a shorted Hf0.5Zr0.5O2-based FeCAP (Pca21 phase, (111) orientation) with Pt(111) electrodes (6 cation planes thick, ordered alloy, fcc Pt strained to fit the film, abrupt single-domain model, polarization counted from cubic fluorite, with Si in place of all the outermost cations at its top interface, polarized away from the top interface) was studied in r2SCAN+rVV10 (remark: not checked against measurements; an electrode reconstructed; rough, as the potential in the film isn't linear; the film became distorted at an interface), where its electric displacement at the centre of the film equals 13.2 μC/cm².